| Compound | Space group | System | Theory | Remark | Result |
|---|---|---|---|---|---|
| trigonal ordered PtSSe0.75Te0.25 | No. 156 | neutral H interstitial defect, calculated in a cell of 36 atoms | r2SCAN+rVV10 | - | density of states within about 0.4 eV of the Fermi level 0.229 states/eV per atom |
| BaEuFe2O5 | P4/mmm | neutral O interstitial, 36-atom cell | DFT-PBEsol | not the ground state | density of states within about 0.4 eV of the Fermi level 1.078 states/eV per atom; spin polarisation near the Fermi level 41.14 %; net spin moment of the cell 51.62 μB; largest spin moment on one atom 6.321 μB |
| Ca3Cu2Zn2Sb4 | P-3m1 | - | DFT-HSE06 | doubtful: the average over energy may be far from the value at the Fermi level itself, and can even change the other way | density of states within about 0.4 eV of the Fermi level 0.021 states/eV per atom |
| tetragonal ordered Fe2CuAl1.5Ga1.5 | No. 139 | - | DFT-r2SCAN | - | density of states within about 0.4 eV of the Fermi level 0.655 states/eV per atom; spin polarisation near the Fermi level -54.78 %; largest spin moment on one atom 1.934 μB |
| tetragonal titanium iron rhodium boride (Ti2FeRh5B2) | No. 127 | - | DFT-HSE06 | - | density of states within about 0.4 eV of the Fermi level 0.270 states/eV per atom; spin polarisation near the Fermi level -32.12 %; largest spin moment on one atom 3.482 μB |
| monoclinic VSn3S6Se2 | No. 10 | Ga incorporated on the Sn sublattice (site 2 of 3), 1 out of 6 | rVV10 | - | density of states within about 0.4 eV of the Fermi level 0.411 states/eV per atom; spin polarisation near the Fermi level 38.33 %; net spin moment of the cell 0.904 μB; largest spin moment on one atom 0.662 μB |
| CeC3O6H3 | R3m | neutral H interstitial, 26-atom cell | r2SCAN+SOC | - | density of states within about 0.4 eV of the Fermi level 0.146 states/eV per atom; net spin moment of the cell 0.961 μB; largest spin moment on one atom 0.544 μB; largest orbital moment on one atom, in size 0.170 μB |
| tetragonal LaScZn2 intermetallic | No. 123 | neutral O interstitial defect, calculated in a cell of 32 atoms | DFT-r2SCAN | - | density of states within about 0.4 eV of the Fermi level 0.801 states/eV per atom |
| orthorhombic Ni5Al3 intermetallic | No. 65 | Au incorporated on the Ni sublattice (next to 6 Al and 6 Ni), 1 out of 20 | DFT-HSE06 | - | density of states within about 0.4 eV of the Fermi level 0.317 states/eV per atom |
| PtPd3Al3Ge | R3 | Cu substituting for Pd, 1 in 12 | DFT-r2SCAN | - | density of states within about 0.4 eV of the Fermi level 0.275 states/eV per atom |
| orthorhombic CoNiAg14 intermetallic | No. 65 | - | DFT-HSE06 | - | density of states within about 0.4 eV of the Fermi level 0.272 states/eV per atom; spin polarisation near the Fermi level 2.99 %; largest spin moment on one atom 2.049 μB |
| tetragonal manganese boride (MnB) | No. 141 | Ti incorporated on the Mn sublattice, 1 out of 16 | DFT-PBEsol | - | density of states within about 0.4 eV of the Fermi level 0.720 states/eV per atom; spin polarisation near the Fermi level 24.15 %; net spin moment of the cell 20.75 μB; largest spin moment on one atom 1.615 μB |
| monoclinic ordered Zn0.5Cd0.5WSe4 | No. 3 | - | DFT (LDA) | - | density of states within about 0.4 eV of the Fermi level 0.435 states/eV per atom |
| tetragonal strontium palladium rhodium germanide (SrPdRhGe2) | No. 129 | neutral N interstitial defect, calculated in a cell of 30 atoms | DFT-HSE06 | - | density of states within about 0.4 eV of the Fermi level 0.294 states/eV per atom |
| trigonal tin platinum selenide (SnPtSe4) | No. 164 | - | r2SCAN+rVV10 | - | density of states within about 0.4 eV of the Fermi level 0.111 states/eV per atom |
| trigonal TaMo2Si2C5 | No. 156 | neutral C vacancy (site 4 of 5), calculated in a cell of 40 atoms | DFT-PBEsol | - | density of states within about 0.4 eV of the Fermi level 0.519 states/eV per atom |
| orthorhombic Fe2CoNi intermetallic | No. 47 | - | DFT-HSE06 | - | density of states within about 0.4 eV of the Fermi level 0.400 states/eV per atom; spin polarisation near the Fermi level -50.45 %; largest spin moment on one atom 3.179 μB |
| monoclinic manganese palladium telluride (MnPdTe4) | No. 10 | - | BEEF-vdW | - | density of states within about 0.4 eV of the Fermi level 0.570 states/eV per atom; spin polarisation near the Fermi level -18.98 %; largest spin moment on one atom 2.751 μB |
| orthorhombic zirconium tantalum carbide (ZrTa2C3) | No. 71 | neutral B interstitial defect, calculated in a cell of 30 atoms | DFT (LDA) | - | density of states within about 0.4 eV of the Fermi level 0.265 states/eV per atom |
| SnHf2MoS8 | C2/m | neutral S vacancy (next to 2 Hf and 1 Mo), 24-atom cell | DFT-r2SCAN | - | density of states within about 0.4 eV of the Fermi level 0.333 states/eV per atom |
| tetragonal NbCuAl intermetallic | No. 107 | neutral Nb vacancy, calculated in a cell of 27 atoms | optB88-vdW | - | density of states within about 0.4 eV of the Fermi level 0.453 states/eV per atom |
| cubic MgIrRhAl intermetallic | No. 216 | neutral Ir on the Rh site, calculated in a cell of 32 atoms | DFT-r2SCAN | - | density of states within about 0.4 eV of the Fermi level 0.287 states/eV per atom |
| delta3-MoN | - | Sc incorporated on the Mo sublattice (site 1 of 2), 1 out of 16 | DFT (LDA) | - | density of states within about 0.4 eV of the Fermi level 0.442 states/eV per atom |
| orthorhombic CrIr3 intermetallic | No. 59 | neutral Ir vacancy (site 2 of 2), calculated in a cell of 32 atoms | DFT-r2SCAN | - | density of states within about 0.4 eV of the Fermi level 0.873 states/eV per atom |